DFT results

crystal	case	functional	remark	result
interstitial H near the interface of SiO2 on Si0.75Ge0.25(001) strained to Si	5.4 Å into the amorphous SiO2 from interface 1, bonded to 1 O at charge +1, bonded to 1 Si at charge -1	HSE06	one site in one model; a metastable level; its depth differs with its charge; this method missed its lab check; includes rebonding	mass-weighted displacement ΔQ between the charge states (0/-1) 5.5 amu^½ Å
(111)-oriented germanium in which every top surface atom carries one H atom	etch step (*Ge)3GeH + HBr(g) → (*Ge)2GeHBr + *GeH (HBr breaking the Ge-Ge back bond), simulation box with 1.25 nm² in-plane area	transition-state theory on r²SCAN+rVV10	this method missed its lab check on barriers	log10 of the rate of crossing the barrier in s⁻¹ (from the gas at 1 Torr, per free site, 25 °C) -20.8; log10 of the rate of crossing the barrier in s⁻¹ (from the gas at 1 Torr, per free site, 250 °C) -10.5; log10 of the rate of crossing the barrier in s⁻¹ (from the gas at 1 Torr, per free site, 600 °C) -4.8; log10 of the rate constant of crossing the barrier in s⁻¹ (from the adsorbed state, 25 °C) -13.5
1,5-cyclooctadiene adsorbed on α-cristobalite SiO2(101) with 4.9 single silanols per nm²	molecularly adsorbed at 0.61 per nm²	ωB97M-V//r²SCAN+rVV10	the same calculation in r2SCAN+rVV10 missed its lab check	adsorption energy (negative if bound) -0.77 eV
InP(100)-(2×2), ending in P dimers with one H each	etch step *In + *PH + HF(g) + NH3(g) → *In-F + *PH-H + NH3(g) (HF splitting its H-F bond over In and PH, with NH3 as the proton's relay), periodic surface cell, 1.39 nm² in area	r²SCAN+rVV10	-	zero-point correction to the activation barrier (from the adsorbed state) -0.09 eV; zero-point correction to the transition-state energy (relative to the separated reactants) 0.05 eV; zero-point correction to the co-adsorption energy of both molecules before reaction 0.14 eV; zero-point correction to the reaction energy (from the separated reactants to the separated products) 0.01 eV
As substituting for Si at the Σ13 (510)[001] symmetric tilt grain boundary in diamond-cubic Si	substituting for Si 0.2 Å from the boundary plane, charge 0, one solute atom per 1.51 nm²	r²SCAN	not checked against measurements; a carrier is delocalized, so it depends on the cell's size	segregation energy from a substitutional site in bulk Si (negative if bound) -0.14 eV
amorphous phase of In-Ga-Zn-O with 3:1:2 cation stoichiometry	O atom (bonded to 3 In and 1 Zn; 3.11 Å from the defect) at an O vacancy holding one H (charge -1; as H on metal; the missing O was bonded to 2 In and 2 Zn; nearest metals In at 1.3 Å, In at 1.7 Å, In at 2.8 Å, Zn at 3.8 Å and Ga at 3.8 Å)	r²SCAN	not checked against measurements; a learned potential made the glass; metals trap two of the electrons, and in HSE06 such forms are almost never as stable as charge +1; without the cell's charged background, about 0.2 eV higher per unit of positive charge; with the core hole its sign may differ	initial-state O 1s binding-energy shift (relative to its element's mean in the defect-free film) -0.21 eV; initial-state O 1s binding-energy shift (relative to the same atom without the defect) -0.14 eV
bare (110) face of tungsten	bis(ethylbenzene)molybdenum adsorbed on a full inhibitor layer of (dimethylamino)trimethylsilane (bound by SiMe3(NMe2) → SiC5H14N* + ½ H2; 2.0 per nm²), 1.48 nm² of surface per supercell	transition-state theory on r²SCAN+rVV10	not checked against measurements; a structure isn't fully relaxed; with estimated vibrations	Arrhenius activation energy of molecular desorption (250 °C) 0.66 eV; log10 of the prefactor of molecular desorption in s⁻¹ (250 °C) 18.4; log10 of the rate constant of molecular desorption in s⁻¹ (150 °C) 10.6; log10 of the rate constant of molecular desorption in s⁻¹ (250 °C) 12.1; log10 of the rate constant of molecular desorption in s⁻¹ (350 °C) 13.1
isolated neutral C–La atom pair	lowest-lying state found, measured from the free-atom dissociation limit	scalar-relativistic LDA	not checked against measurements	interaction energy (0.45 Å apart) 924.2 eV; interaction energy (0.5 Å apart) 680.9 eV; interaction energy (0.6 Å apart) 385.5 eV; interaction energy (0.7 Å apart) 231.1 eV; interaction energy (0.8 Å apart) 143.4 eV; interaction energy (0.9 Å apart) 88.42 eV